DFT results

Q: What does r²SCAN give for the (111) face of Cu3Au-type HfPt$_3$?
A: The γ$_{surf}$ is 1.93 J m-2.

Q: What does r2SCAN+rVV10 give for the (105) face of Zn$_4$Sb$_2$Te$_3$ (P2$_1$2$_1$2)?
A: The γ$_{surf}$ is 0.47 J m-2.

Q: What does r²SCAN give for the (110) face of InNb$_2$O$_6$ (P4$_2$/mnm)?
A: The γ$_{surf}$ is 0.41 J m-2.

Task: estimate the r²SCAN result for the (11$\bar{1}$) face of Pb$_2$BiIn$_3$S$_8$ (C2/m).
Answer: γ$_{surf}$ 0.26 J m-2

Task: estimate the r²SCAN result for the (010) face of Sn$_3$W$_2$O$_9$ (P$\bar{1}$).
Answer: γ$_{surf}$ 0.25 J m-2

Q: What does r²SCAN give for the (150) face of Mn$_2$FeB$_4$ (Immm)?
A: The γ$_{surf}$ is 2.20 J m-2.

Task: estimate the r2SCAN+rVV10 result for the (01$\bar{1}$3) face of HgGe$_4$Te$_5$ (P3m1).
Answer: γ$_{surf}$ 0.37 J m-2

Q: What does r²SCAN give for the (12$\bar{3}$2) face of V$_4$S$_7$ (P$\bar{3}$)?
A: The γ$_{surf}$ is 0.39 J m-2.

Task: estimate the r²SCAN result for the (011) surface of Y3TaO7 (C2221).
Answer: γ$_{surf}$ 0.94 J m-2

Q: What does r²SCAN give for the (10-12) surface of In2WO4 (P-3m1) (remark: perhaps lowered by a distortion)?
A: The γ$_{surf}$ is 0.02 J m-2.

Task: estimate the r²SCAN result for the (001) face of PrNdW$_2$N$_6$ (Pc) (remark: may be polar).
Answer: γ$_{surf}$ 1.75 J m-2

Q: What does GGA-PBEsol give for the (001) face of La$_4$Bi$_2$Sb (I$\bar{4}$2d)?
A: The γ$_{surf}$ is 0.86 J m-2.

Task: estimate the r2SCAN+rVV10 result for the (010) face of ordered CdSnSb$_{0.5}$P$_{1.5}$ (C2).
Answer: γ$_{surf}$ 0.76 J m-2

Task: estimate the r²SCAN result for the (11$\bar{2}$3) face of TiW$_3$ (R$\bar{3}$m).
Answer: γ$_{surf}$ 3.35 J m-2

Task: estimate the r2SCAN+rVV10 result for the (301) surface of AgZnPSe4 (I-4).
Answer: γ$_{surf}$ 0.40 J m-2

Q: What does r²SCAN give for the (321) face of Nb$_4$WSi$_3$ (I4/mcm)?
A: The γ$_{surf}$ is 2.55 J m-2.

Q: What does GGA-PBEsol give for the (10-2) surface of ZnSc8Hf6N15 (C2/m)?
A: The γ$_{surf}$ is 1.49 J m-2.

Task: estimate the r²SCAN result for the (311) surface of TlIn2S4 (Fd-3m).
Answer: γ$_{surf}$ 0.22 J m-2

Q: What does r2SCAN+rVV10 give for the (11$\bar{1}$) face of perfluoromethane phase II?
A: The γ$_{surf}$ is 0.09 J m-2.

Q: What does r²SCAN give for the (0001) face of ZnGaBO$_4$ (R3)?
A: The γ$_{surf}$ is 1.18 J m-2.

Task: estimate the r²SCAN result for the (01$\bar{1}$8) face of Ti$_2$VMoC$_4$ (R$\bar{3}$m).
Answer: γ$_{surf}$ 1.48 J m-2

Task: estimate the r²SCAN result for the (112) face of Sc$_2$CuGa$_8$ (P4/mmm).
Answer: γ$_{surf}$ 0.87 J m-2

Q: What does r2SCAN+rVV10 give for the (100) surface of LiTe3 (Im-3m)?
A: The γ$_{surf}$ is 0.28 J m-2.

Q: What does r²SCAN give for the (001) face of Au$_2$Be$_3$ (Cmcm)?
A: The γ$_{surf}$ is 1.17 J m-2.

Q: What does r2SCAN+rVV10 give for the (310) face of ordered SnTe$_{0.8}$Se$_{0.2}$ (I4/m)?
A: The γ$_{surf}$ is 0.34 J m-2.

Q: What does r²SCAN give for the (101) face of Fe$_4$N (tetrairon mononitride) (I4/mmm)?
A: The γ$_{surf}$ is 2.18 J m-2.

Task: estimate the r²SCAN result for the (0001) face of Zr$_4$Ni$_4$GaGe$_2$As (R3m) (spin-unpolarized) (remark: may be polar).
Answer: γ$_{surf}$ 1.85 J m-2

Task: estimate the r2SCAN+rVV10 result for the (10$\bar{1}$4) face of LiVO$_3$ (lithium metavanadate) (R$\bar{3}$).
Answer: γ$_{surf}$ 0.64 J m-2

Task: estimate the r²SCAN result for the (113) face of BaBi$_3$O$_4$SeCl (P4/nmm).
Answer: γ$_{surf}$ 0.44 J m-2

Task: estimate the r²SCAN result for the (11$\bar{2}$0) face of In$_3$SbO$_6$ (R$\bar{3}$) (remark: perhaps lowered by a distortion).
Answer: γ$_{surf}$ 0.44 J m-2

Task: estimate the r²SCAN result for the (11$\bar{2}$3) face of WH$_2$ (P6$_3$mc).
Answer: γ$_{surf}$ 0.39 J m-2

Task: estimate the r²SCAN result for the (10-13) surface of Ti2SiC (P63/mmc).
Answer: γ$_{surf}$ 2.38 J m-2